First-principles data

Fm-3m PbSe (111)/R3m InGaZnO4 (11-20) by r²SCAN+rVV10 with HSE06 band edges -> band offset VBM(PbSe) − VBM(InGaZnO4) 2.39 eV
I4/mmm Cs2HgO2(110) on Pmc21 ScAlN2(100) [wurtzite (11-20)] by r²SCAN+rVV10 with HSE06 band edges -> band offset VBM(Cs2HgO2) − VBM(ScAlN2) -1.26 eV, band offset CBM(Cs2HgO2) − CBM(ScAlN2) -2.06 eV
Fm-3m ZrO2 (111) covered by Im-3m Mo (110) by r²SCAN+rVV10 -> shortest film–substrate distance 2.10 Å, interface dipole barrier 0.56 eV
Aea2 Si2CN4(100) on Pnma GeSe(100) by r²SCAN+rVV10 with HSE06 band edges -> band offset VBM(Si2CN4) − VBM(GeSe) -1.83 eV, band offset CBM(Si2CN4) − CBM(GeSe) 2.60 eV
Ti3Rh on a-ZrO2 by r²SCAN with HSE06 band edges (remark: a learned potential made the glass; doubtful) -> p-type SBH 4.147 eV
Fm-3m Pb (100) covered by I4/mcm Fe2B (001) by r²SCAN+rVV10 -> work of separation 1.84 J/m2, shortest film–substrate distance 2.77 Å, ΔΦ (Fe2B relative to Pb) 1.52 eV
Pm-3m YAg (100)/Cmcm CaSO4 (010) stack by r²SCAN+rVV10 with HSE06 band edges (remark: this method failed a lab check: a barrier's change between two metals on one substrate) -> n-type SBH 1.91 eV, p-type SBH 6.31 eV
LaRu2/O-terminated diamond (100) stack by r2SCAN meta-GGA -> interface energy -3.77 J/m2
Ge–a-Ti0.7Mg0.3O1.7 interface by dielectric-dependent PBE0 (remark: a learned potential made the glass; this method failed its lab check) -> computed forbidden gap width of the dielectric 4.987 eV
Fd-3m ZnGa2O4 (111) covered by P6_3/mmc Ti2GaC (0001) by r²SCAN+rVV10 (remark: this method failed a lab check: work of separation) -> work of separation 3.54 J/m2
P6_3/mmc Ti2AlN (0001) covered by I4/mmm TiAl3 (112) by r²SCAN+rVV10 -> work of separation 4.12 J/m2, shortest film–substrate distance 2.58 Å, ΔΦ (TiAl3 relative to Ti2AlN) -0.58 eV
I4/mcm CuAl2 (101)/I-42d CuBSe2 (110) stack by r²SCAN+rVV10 with HSE06 band edges (remark: this method failed a lab check: a barrier's change between two metals on one substrate) -> n-type SBH 1.34 eV, p-type SBH 1.01 eV
SrHfxGe1−xO3 (x = 0.75)–AgTaO3 heterointerface (substrate: PrScO3(001)) by a dielectric-dependent hybrid with spin–orbit coupling (remark: this method failed a lab check: barrier for electrons) -> band offset CBM(AgTaO3) − CBM(SrHf0.75Ge0.25O3) -2.337 eV
Fm-3m Rh (111) covered by P4_2/nmc ZrO2 (101) by r²SCAN+rVV10 (remark: an idealized interface; this method failed its lab check) -> frozen-ion inverse interfacial capacitance -0.4 m²/F, extra SiO₂-equivalent thickness with electronic screening only -0.1 Å
P213 FeSi(110) on Fd-3m La2Hf2O7(110) by r²SCAN+rVV10 -> work of separation 1.08 J/m2, shortest film–substrate distance 1.70 Å, interface dipole barrier 2.20 eV
CaSnxTi1−xO3 (x = 0.5)–K0.5Ag0.5Ta0.5Nb0.5O3 heterointerface (substrate: LSAT(001)) by a dielectric-dependent hybrid with spin–orbit coupling -> band offset VBM(CaSn0.5Ti0.5O3) − VBM(K0.5Ag0.5Ta0.5Nb0.5O3) -0.969 eV, computed E_g(CaSn0.5Ti0.5O3) 5.378 eV, computed E_g(K0.5Ag0.5Ta0.5Nb0.5O3) 2.826 eV
I4_1/amd TiO2 (101) covered by P4_2/mnm IrO2 (100) by r²SCAN+rVV10 (remark: this method failed a lab check: work of separation) -> work of separation 1.11 J/m2
I-42d AgGaTe2(110) on F-43m AlSb(110) by r²SCAN+rVV10 with HSE06 band edges (remark: not checked against measurements) -> band offset VBM(AgGaTe2) − VBM(AlSb) -0.14 eV, band offset CBM(AgGaTe2) − CBM(AlSb) -0.63 eV
Cd (0001)/Nb2C (01−12) (anti-CdI2 type) stack by r²SCAN+rVV10 -> work of separation 2.58 J/m2, W_ad (capped at 2γ_metal) 0.92 J/m2, wetting angle θ 0 deg, interfacial separation 2.05 Å
P-62m CaP (10-10) covered by Fd-3m LaPt2 (110) by r²SCAN+rVV10 (remark: this method failed a lab check: work of separation) -> work of separation 2.61 J/m2
Pbcn Mo2C (111)/Pnma YCuS2 (100) stack by r²SCAN+rVV10 with HSE06 band edges (remark: this method failed a lab check: a barrier's change between two metals on one substrate) -> n-type SBH 0.79 eV, p-type SBH 1.86 eV
P-43m Cu3TaSe4 (110)/P-4m2 InGaAs2 (112) [zincblende (110)] by r²SCAN+rVV10 with HSE06 band edges -> band offset VBM(Cu3TaSe4) − VBM(InGaAs2) -0.34 eV, band offset CBM(Cu3TaSe4) − CBM(InGaAs2) 1.50 eV
R-3m ScAlCO (01-12)/Fm-3m NaH (100) by r²SCAN+rVV10 with HSE06 band edges -> band offset VBM(ScAlCO) − VBM(NaH) 2.38 eV, band offset CBM(ScAlCO) − CBM(NaH) -1.35 eV
F-43m GaSb (110)/Aea2 Si2CN4 (100) by r²SCAN+rVV10 with HSE06 band edges -> band offset VBM(GaSb) − VBM(Si2CN4) 2.03 eV, band offset CBM(GaSb) − CBM(Si2CN4) -3.12 eV
ScGa3/AlSb (001) stack by r2SCAN meta-GGA -> interface energy 0.39 J/m2
GaAs1−xSbx (x = 0.25)–GaAs1−xPx (x = 0.375) heterointerface (substrate: GaAs(001)) by HSE06 with spin–orbit coupling -> band offset CBM(GaAs0.625P0.375) − CBM(GaAs0.75Sb0.25) 0.178 eV, band offset VBM(GaAs0.75Sb0.25) − VBM(GaAs0.625P0.375) 0.486 eV, computed E_g(GaAs0.75Sb0.25) 0.941 eV, computed E_g(GaAs0.625P0.375) 1.605 eV
Ta (110)/SiC (110) (zinc blende structure) stack by r²SCAN+rVV10 (remark: this method failed its lab check) -> work of separation 4.19 J/m2, W_ad (capped at 2γ_metal) 4.19 J/m2, wetting angle θ 62 deg
Ag (001)/W2C (111) (ζ-Fe2N type) stack by r²SCAN+rVV10 -> work of separation 2.35 J/m2, W_ad (capped at 2γ_metal) 2.35 J/m2, wetting angle θ 36 deg, interfacial separation 1.82 Å
ZrRh3/3C-SiC (110) stack by r²SCAN with HSE06 band edges (remark: this method failed its lab check) -> n-type SBH 0.70 eV, p-type SBH 1.52 eV
R-3c MgCO3 (10-14) covered by Aea2 Si2CN4 (100) by r²SCAN+rVV10 -> work of separation 0.83 J/m2, shortest film–substrate distance 1.76 Å, interface dipole barrier 1.49 eV
I4/mcm BaTe2 (112)/R-3m Ba2NF (0001) by r²SCAN+rVV10 with HSE06 band edges -> band offset VBM(BaTe2) − VBM(Ba2NF) -0.11 eV, band offset CBM(BaTe2) − CBM(Ba2NF) -0.87 eV
P-62m Pd2Si(11-21) on R-3c LaAlO3(0001) by r²SCAN+rVV10 -> shortest film–substrate distance 1.71 Å, interface dipole barrier 2.26 eV